{"formula": "the gas-phase dissociation IrCp(vtms)(CO) → IrCp(vtms) + CO", "case": "vtms: vinyltrimethylsilane", "xc": "B2GP-PLYP-D3(BJ)//ωB97X-D3(BJ)", "remark": "not checked against measurements", "bond dissociation energy (BDE) at 0 K [eV]": 2.39}
{"formula": "cleavage of the MoCl₄–Br bond in gas-phase MoCl₄Br", "xc": "CCSD(T)//ωB97X-D3(BJ)", "remark": "not checked against measurements; some of this molecule's thresholds have a large triples correction", "bond dissociation energy (BDE) at 0 K [eV]": 1.27}
{"formula": "gas-phase dissociation AlCl2(iPr-amd) → AlCl2 + iPr-amd", "case": "iPr-amd: N,N'-diisopropylacetamidinato", "xc": "ωB97M-V//ωB97X-D3(BJ)", "remark": "not checked against measurements", "bond dissociation energy (BDE) at 0 K [eV]": 5.52}
{"formula": "gas-phase dissociation CoCp(CO)(py) → CoCp(py) + CO", "case": "py: pyridine", "xc": "ωB97M-V//ωB97X-D3(BJ)", "remark": "not checked against measurements; a ground state's spin is unsure", "bond dissociation energy (BDE) at 0 K [eV]": 1.01}
{"formula": "gas-phase dissociation LaH(NEtMe)2 → La(NEtMe)2 + H", "xc": "r2SCAN-D4//ωB97X-D3(BJ)", "remark": "not checked against measurements", "bond dissociation energy (BDE) at 0 K [eV]": 2.85}
{"formula": "gas-phase dissociation YPhCl2 → YCl2 + Ph", "xc": "PBE0-D3(BJ)//ωB97X-D3(BJ)", "remark": "not checked against measurements", "bond dissociation energy (BDE) at 0 K [eV]": 3.32}
{"formula": "gas-phase dissociation MnCp(CO)(N2) → MnCp(CO) + N2", "xc": "PBE0-D3(BJ)//ωB97X-D3(BJ)", "remark": "not checked against measurements; a ground state's spin is unsure", "bond dissociation energy (BDE) at 0 K [eV]": 0.23}
{"formula": "gas-phase dissociation ZnCpMe → ZnCp + CH3", "xc": "CCSD(T)//ωB97X-D3(BJ)", "remark": "not checked against measurements", "bond dissociation energy (BDE) at 0 K [eV]": 3.11}
{"formula": "gas-phase dissociation ScH(OiPr)2 → ScH(OiPr) + OiPr", "xc": "ωB97M-V//ωB97X-D3(BJ)", "remark": "not checked against measurements", "bond dissociation energy (BDE) at 0 K [eV]": 5.08}
{"formula": "gas-phase dissociation ZrH(NHMe)3 → Zr(NHMe)3 + H", "xc": "CCSD(T)//ωB97X-D3(BJ)", "remark": "not checked against measurements", "bond dissociation energy (BDE) at 0 K [eV]": 3.18}
{"formula": "gas-phase dissociation MoCl5(OSiMe3) → MoCl4(OSiMe3) + Cl", "xc": "r2SCAN-D4//ωB97X-D3(BJ)", "remark": "not checked against measurements", "bond dissociation energy (BDE) at 0 K [eV]": 1.75}
{"formula": "gas-phase dissociation Ti(SiMe3)(OMe)3 → Ti(OMe)3 + SiMe3", "xc": "B2GP-PLYP-D3(BJ)//ωB97X-D3(BJ)", "remark": "not checked against measurements", "bond dissociation energy (BDE) at 0 K [eV]": 2.18}
{"formula": "gas-phase dissociation Hf(OMe)4(SMe2) → Hf(OMe)3(SMe2) + OCH3", "xc": "B2GP-PLYP-D3(BJ)//ωB97X-D3(BJ)", "remark": "not checked against measurements", "bond dissociation energy (BDE) at 0 K [eV]": 5.19}
{"formula": "gas-phase dissociation TiCl3(dmae) → TiCl3 + dmae", "case": "dmae: 2-dimethylaminoethoxo", "xc": "r2SCAN-D4//ωB97X-D3(BJ)", "remark": "not checked against measurements", "bond dissociation energy (BDE) at 0 K [eV]": 4.33}
{"formula": "gas-phase dissociation La(OH)(OiPr)2 → La(OiPr)2 + OH", "xc": "ωB97M-V//ωB97X-D3(BJ)", "remark": "not checked against measurements", "bond dissociation energy (BDE) at 0 K [eV]": 5.20}
{"formula": "gas-phase dissociation BMe(NMe2)2 → BMe(NMe2) + NMe2", "xc": "CCSD(T)//ωB97X-D3(BJ)", "remark": "not checked against measurements", "bond dissociation energy (BDE) at 0 K [eV]": 4.68}
{"formula": "gas-phase dissociation MnCp(CO)2(OH2) → Mn(CO)2(OH2) + Cp", "xc": "r2SCAN-D4//ωB97X-D3(BJ)", "remark": "not checked against measurements; the double hybrid and the other functionals disagree", "bond dissociation energy (BDE) at 0 K [eV]": 4.06}
{"formula": "the gas-phase dissociation YH(NMe2)2 → YH(NMe2) + NMe2", "xc": "r2SCAN-D4//ωB97X-D3(BJ)", "remark": "not checked against measurements", "bond dissociation energy (BDE) at 0 K [eV]": 3.48}
{"formula": "cleavage of the GeF₃(PH₃)–F bond in gas-phase GeF₄(PH₃)", "xc": "CCSD(T)//ωB97X-D3(BJ)", "remark": "not checked against measurements", "bond dissociation energy (BDE) at 0 K [eV]": 5.23}
{"formula": "gas-phase dissociation BCl2(iPr-amd) → BCl(iPr-amd) + Cl", "case": "iPr-amd: N,N'-diisopropylacetamidinato", "xc": "ωB97M-V//ωB97X-D3(BJ)", "remark": "not checked against measurements", "bond dissociation energy (BDE) at 0 K [eV]": 4.53}
{"formula": "MgCl + NiPr₂ dissociation channel of the isolated MgCl(NiPr₂) molecule", "xc": "B2GP-PLYP-D3(BJ)//ωB97X-D3(BJ)", "remark": "not checked against measurements", "bond dissociation energy (BDE) at 0 K [eV]": 3.08}
{"formula": "gas-phase dissociation NbF5(NCMe) → NbF5 + MeCN", "case": "NCMe: acetonitrile", "xc": "PBE0-D3(BJ)//ωB97X-D3(BJ)", "remark": "not checked against measurements", "bond dissociation energy (BDE) at 0 K [eV]": 0.82}
{"formula": "the gas-phase dissociation Ti(NMe2)3(OSiH3) → Ti(NMe2)2(OSiH3) + NMe2", "xc": "PBE0-D3(BJ)//ωB97X-D3(BJ)", "remark": "not checked against measurements", "bond dissociation energy (BDE) at 0 K [eV]": 3.21}
{"formula": "gas-phase dissociation SeMe(NiPr2) → Se(NiPr2) + CH3", "xc": "CCSD(T)//ωB97X-D3(BJ)", "remark": "not checked against measurements", "bond dissociation energy (BDE) at 0 K [eV]": 2.13}
{"formula": "gas-phase dissociation NbCl5(NCMe) → NbCl5 + MeCN", "case": "NCMe: acetonitrile", "xc": "ωB97M-V//ωB97X-D3(BJ)", "remark": "not checked against measurements", "bond dissociation energy (BDE) at 0 K [eV]": 0.75}
{"formula": "gas-phase dissociation Si(GeH3)(NMe2)3 → Si(GeH3)(NMe2)2 + NMe2", "xc": "PBE0-D3(BJ)//ωB97X-D3(BJ)", "remark": "not checked against measurements", "bond dissociation energy (BDE) at 0 K [eV]": 3.76}
{"formula": "gas-phase dissociation Hf(allyl)(NMe2)3 → Hf(NMe2)3 + allyl", "xc": "B2GP-PLYP-D3(BJ)//ωB97X-D3(BJ)", "remark": "not checked against measurements", "bond dissociation energy (BDE) at 0 K [eV]": 3.06}
{"formula": "gas-phase dissociation SbCl2(OiPr) → SbCl2 + OiPr", "xc": "CCSD(T)//ωB97X-D3(BJ)", "remark": "not checked against measurements", "bond dissociation energy (BDE) at 0 K [eV]": 3.34}
{"formula": "the gas-phase dissociation FeCpEt(CO)2 → FeCpEt(CO) + CO", "xc": "r2SCAN-D4//ωB97X-D3(BJ)", "remark": "not checked against measurements; a ground state's spin is unsure", "bond dissociation energy (BDE) at 0 K [eV]": 1.65}
{"formula": "gas-phase dissociation GeH3(OtBu) → GeH2(OtBu) + H", "xc": "CCSD(T)//ωB97X-D3(BJ)", "remark": "not checked against measurements", "bond dissociation energy (BDE) at 0 K [eV]": 3.54}
{"formula": "gas-phase dissociation Sb(SiMe3)Cl2 → SbCl2 + SiMe3", "xc": "r2SCAN-D4//ωB97X-D3(BJ)", "remark": "not checked against measurements", "bond dissociation energy (BDE) at 0 K [eV]": 2.37}